Task: estimate the r²SCAN+rVV10 result for the (101) face of (BF3)(PF3) (P2_12_12_1) (remark: perhaps lowered by a distortion).
Answer: γ_surf 0.09 J m⁻²